## NiCp2 adsorbed on Ru(0001), with a quarter layer of O in hcp hollows (2×2), undissociated, 0.99 molecules/nm²
rev-vdW-DF2 results
remark: partly dissociated, with a bond stretched by over 18%
shortest bond from adsorbate Ni to surface Ru: 2.46 Å